[PBE] Mg14SiBi (Amm2), +0.75% biaxial strain in the (001) plane: density of states N(E) averaged over approximately EF ± 0.4 eV = 0.428 states/eV per atom, strain energy Es = 0.517 meV/atom, mean biaxial stress (tension positive) = 0.546 GPa
[HSEsol] BaPbTiSnO6 (No. 216), +2.4% strain along the [001] axis, no transverse cell relaxation: calculated E_gap = 4.00 eV
[MACE-MPA-0 (machine-learned potential)] lead rhodium oxide Pb2Rh2O5 (No. 123): E_form = -0.82 eV per atom
[PBE] Ge3Si (R-3m): calculated Eg (direct) = 0.261 eV
[GLLB-SC] CuAu-ordered Al0.5In0.5As (No. 115): harmonic mean of the directional hole effective masses = 0.173 m_0
[MACE-MPA-0 (machine-learned potential)] LiNbO2 (P63/mmc), -0.5% biaxial strain in the (0001) plane (remark: without LO-TO splitting): highest Γ-point phonon frequency = 543 cm^-1
[PBEsol] Lu-In-Al compound LuIn2Al (No. 123): atomic volume = 21.4 Å3/atom
[PBE] Zr2As2S (No. 194): E_form = -0.89 eV per atom